{"compound": "Au3Ga2Te4", "space_group": "C2/c", "method": "r2SCAN+rVV10", "heat of formation [eV/atom]": -0.12}